Simulation summary

Formula, Symmetry, System, Theory, Result
strontium copper germanide Sr3Cu2Ge3, Cmcm, "(010)-oriented surface, thickness t = 11.4 Å", AM05, calculated band gap 0.00 eV
intermetallic RhCo, I4_1/amd, "(110)-oriented surface, thickness t = 9.0 Å", r²SCAN, density of states within about 0.2 eV of the Fermi level 0.901 states/eV per atom; spin polarisation near the Fermi level -49.19 %; largest spin moment on one atom 2.232 μB